Task: estimate the r2SCAN+D3(BJ) result for rhombohedral COTe in R3m (+1% axial strain in the [11-20] direction) (remark: doubtful: the differences between the cells may be largely numerical noise or rounding; without LO-TO splitting).
Answer: top optical phonon 1975 cm⁻¹

Task: estimate the SevenNet-0 (machine-learned potential) result for orthorhombic NiPtSn8 in C222 (remark: without LO-TO splitting).
Answer: top optical phonon 140 cm⁻¹

Task: estimate the SevenNet-l3i5 (machine-learned potential) result for tetragonal Sr2CdH6 in I4/mmm (remark: doubtful: it relaxed to a cell whose proportions differ from the given one's by over 8%; without LO-TO splitting).
Answer: top optical phonon 1150 cm⁻¹

Task: estimate the MACE-MPA-0 (machine-learned potential) result for triclinic Rb2Sb2OSe3 in P1 (remark: without LO-TO splitting).
Answer: top optical phonon 503 cm⁻¹